Calculated properties

With WC, we obtain for CoAu3 (space group P4/mmm) (remark: not the ground state) a theoretical band gap of 0.00 eV. Calculations on Ca2MgNi2 intermetallic (space group Immm, orthorhombic) with DFT-PBEsol yield an elastic Debye temperature of 333.0 K. Calculations on ordered MgSb1.25As0.75 (space group P1, triclinic) with WC yield a volume of 32.2 Å³ per atom. Calculations on Ge8SiC (space group Imm2) with r²SCAN+D3(BJ)-ATM yield a density of states within about 0.2 eV of the Fermi level of 0.049 states/eV per atom. With DFT-HSE06, we obtain for Rb2NaRhF6 (space group Fm-3m) a theoretical band gap of 4.52 eV. With DFT (LDA), we obtain for Ag2CdS3SeSi (space group Cm, monoclinic) a theoretical band gap of 0.75 eV. With PET-MAD-S 1.6 (machine-learned potential), we obtain for YRuIn5 intermetallic (space group P4/mmm, tetragonal) a lowest optical phonon at the zone centre (negative if imaginary) of 65.00 cm⁻¹. With MACE-MPA-0+D3(BJ) (machine-learned potential), we obtain for InSiTe3 (space group P-31m, trigonal) (+2.4% biaxial strain parallel to (0001)) a volume of 31.6 Å³ per atom.